Simulation summary

At the PET-MAD-S 1.6 (machine-learned potential) level, BiNaTe₂ (R3̄m) (remark: without LO-TO splitting) shows a top optical phonon of 136 cm⁻¹.
According to PBEsol, Au₂RbCsI₂F₄ (Cm) has a lowest optical phonon at the zone centre (negative if imaginary) of 18.04 cm⁻¹.
According to r2SCAN, Ti₂N (P3̄m1) has a lowest optical phonon at the zone centre (negative if imaginary) of 197.6 cm⁻¹.
According to PBEsol, CdZr₂ (I4/mmm) has a calculated band gap of 0.0 eV.
According to PET-MAD-S 1.6 (machine-learned potential), KAg3Se2 (P-3m1) has an elastic constant C44 of 11.04 GPa, a Poisson's ratio (Hill average) of 0.271, a longitudinal speed of sound in a polycrystal of 2.369 km/s, a transverse speed of sound in a polycrystal of 1.327 km/s and an elastic Debye temperature of 142.1 K.
According to PBEsol, ordered W₀.₅Mo₀.₅Pt (P4/mmm) has a volume of 15 Å³ per atom.
According to PBEsol, Be₄Te₃O (P4̄3m) has a lowest optical phonon at the zone centre (negative if imaginary) of 98.31 cm⁻¹.
At the PBEsol level, Mn₃Si (Fm3̄m) (remark: doubtful) shows a net moment of 0.3 μB per atom.
At the WC level, CuLa₂Ca (P4/mmm) shows a volume of 31 Å³ per atom.
According to r2SCAN+rVV10, AgGeP (R3m) has a volume of 19 Å³ per atom.
According to LDA, ZnCd₂CaTe₄ (R3m) has an energy of formation of -0.6 eV per atom.
At the optB88-vdW+U level, AgCuGa2S2Te2 (C2) shows a hole mass (harmonic mean over directions) of 0.203 m_e.
According to PBEsol, In₂Ba₂O₅ (P2₁/c) has a lowest optical phonon at the zone centre (negative if imaginary) of -104.8 cm⁻¹, a mean electronic relative permittivity of 3.550 and a long-wavelength refractive index (mean over directions) of 1.884.
According to r2SCAN, CdLiRbO₂ (C2/m) (+2% (001) biaxial strain) has a static permittivity of 9.
According to HSE06, MgCdSnS3 (P3m1) (-0.5% biaxial strain in the (11-20) plane) has a lowest optical phonon at the zone centre (negative if imaginary) of 55.67 cm⁻¹.
According to HSEsol, Pt₃Nb (P4/mmm) has a density of states within about 0.2 eV of the Fermi level of 0.543 states/eV per atom and a mean Fermi velocity of 7.778 10⁵ m/s.
At the PBE0+SOC level, Zn₂Cd₃S₄Se (R3m) shows a lowest optical phonon at the zone centre (negative if imaginary) of 29.40 cm⁻¹.
According to HSE06, AlCaF₆ (Fm3̄m) (-0.75% [111] uniaxial strain) has a calculated band gap of 0.0 eV.
According to PBEsol, Cd₂MgS₃ (P3̄m1) (remark: without LO-TO splitting) has a top optical phonon of 315 cm⁻¹.
According to r2SCAN-L, ZnAu₂Ti (I4/mmm) (fixed TiPd₂Zn cell) has a density of states within about 0.2 eV of the Fermi level of 0.681 states/eV per atom and a mean Fermi velocity of 3.378 10⁵ m/s.
At the HSE03 level, MgAu2ZnGa (P3m1) shows a calculated band gap of 0.0 eV.
According to SevenNet-l3i5 (machine-learned potential), Sc2Ge (P63/mmc) (remark: without LO-TO splitting) has a top optical phonon of 219 cm⁻¹.
At the PBEsol level, LaRhGe (I41md) shows a density of states within about 0.2 eV of the Fermi level of 0.625 states/eV per atom, a shear modulus (Hill average) of 18.25 GPa, a Young's modulus (Hill average) of 51.76 GPa, an elastic constant C11 of 140.9 GPa, an elastic constant C12 of 65.91 GPa and an elastic constant C13 of 99.90 GPa.
At the optB86b-vdW level, CuZr₃ (P4/mmm) (remark: doubtful) shows a mean Fermi velocity of 2.633 10⁵ m/s.